Calculated properties

Q: What does optB88-vdW//rev-vdW-DF2 give for cyclo[C(CH3)CH2CH2CH2CH2]_ads → cyclo[C(CH3)CH2CH2CH2CH]_ads + H_ads at the iridium (211) surface (remark: the same calculation in rev-vdW-DF2 missed its lab check)?
A: The activation barrier from the adsorbed reactant is 0.13 eV.

Q: What does optB88-vdW//rev-vdW-DF2 give for the dissociation step *CCHCCO → *CCHC + *CO on the (10-15) facet of Ru (remark: the same calculation in rev-vdW-DF2 missed its lab check)?
A: The activation barrier from the adsorbed reactant is 0.36 eV.

Q: What does rev-vdW-DF2 give for the dissociation step *CH3C(O)2CC(C)O → *CH3C(O)O + *CC(C)O on the (110) facet of Mo (remark: this method missed its lab check)?
A: The activation barrier from the adsorbed reactant is 0.61 eV.

Task: estimate the RPBE//rev-vdW-DF2 result for the reaction SiC* → C* + Si* on Si-terminated tetragonal MoSi2(112) (remark: the surface itself rearranges).
Answer: activation barrier from the adsorbed reactant 1.11 eV

Q: What does rev-vdW-DF2 give for SiF4(a) → SiF3(a) + F(a) on NiSi(111)-Ni/Si (remark: this method missed its lab check)?
A: The activation barrier from the adsorbed reactant is 0.72 eV and the energy of the transition state relative to the gas-phase reactant is 0.50 eV.

Task: estimate the rev-vdW-DF2 result for *SiCH3 → *CH3 + *Si on theta-CuAl2(001) (Al-terminated) (remark: this method missed its lab check).
Answer: activation barrier from the adsorbed reactant 0.79 eV

Task: estimate the RPBE//rev-vdW-DF2 result for splitting of Al(CH2CHCH2)(CH3)2* into Al(CH2CHCH2)(CH3)* + CH3* on the mixed aluminum/nickel-terminated NiAl(110) surface.
Answer: activation barrier from the adsorbed reactant 0.49 eV and energy of the transition state relative to the gas-phase reactant 0.51 eV

Task: estimate the r2SCAN+rVV10//rev-vdW-DF2 result for dissociation of cyclo[C(CH2)CHCHCHCH]* into cyclo[C(CH)CHCHCHCH]* and H* on the Ni-terminated (100) slab of δ-Ni2Si (b < a < c) (remark: the same calculation in rev-vdW-DF2 missed its lab check).
Answer: activation barrier from the adsorbed reactant 1.25 eV and energy of the transition state relative to the gas-phase reactant -1.79 eV